{"compound": "a-Al₂O₃ (7.2 OH/nm²)", "system": "tricarbonyl(trimethylenemethane)ruthenium adsorbed on a full inhibitor layer of (dimethylamino)trimethylsilane (bound by SiMe3(NMe2) + H* → SiC3H9* + C2H7N; 2.7 per nm²), less one molecule per cell,, 1.11 nm² cell", "method": "r²SCAN+rVV10", "remark": "one patch of a glass that a learned potential made; the slab has a lower form", "shortest hydrogen–aluminum distance, from the molecule to the surface [angstrom]": 2.86, "precursor Ru height above the top non-hydrogen atom of the undisturbed layer [angstrom]": -0.7, "net molecular charge in the adsorbed state (Bader partitioning) [e]": -0.01}